Computed values

## amorphous HfO₂ with a surface F density of 6.7 nm⁻², reaction F* + Hf(MeCp)2Me(OMe) → OMe* + Hf(MeCp)2MeF (Hf(MeCp)2Me(OMe) = methoxo(methyl)bis(methylcyclopentadienyl)hafnium), supercell area of 1.19 nm²
r²SCAN+rVV10 results
remark: this method missed its lab check on barriers; one patch of a glass that a learned potential made; the saddle may be that of another motion; the slab has a lower form
transition-state energy relative to the adsorbed state: 0.91 eV
ETS − E(separated reactants): -1.09 eV

## TiN(111) with NH adsorbed at full coverage in the would-be N positions of the next layer, reaction N-H* + MoOCl4 → N-MoOCl3* + HCl, supercell area of 0.93 nm²
optB88-vdW//r²SCAN+rVV10 results
remark: r2SCAN+rVV10 missed its lab check on barriers; crowded by its periodic images; its electronic state is in doubt; the adsorbed molecule is an ion; the path was followed in a higher electronic state; the saddle may be that of another motion
transition-state energy relative to the adsorbed state: 2.16 eV